Computed values

According to DFT (LDA), Sr2AlGaSi2H2 (Pm) (remark: doubtful: it includes the strain energy of another functional's geometry) has an energy of mixing from SrAlSiH and SrGaSiH in the P3m1 structure of 1.910 meV/atom.